First-principles data

According to DFT (r2SCAN), the Ca-Ir-Zn compound Ca2Ir3Zn in R-3m has a net magnetic moment μ of 0.00 μB/atom.
According to r2SCAN+U, the barium nickel ruthenium oxide BaNiRu2O8 in C2/m has a net magnetic moment μ of 0.00 μB/atom.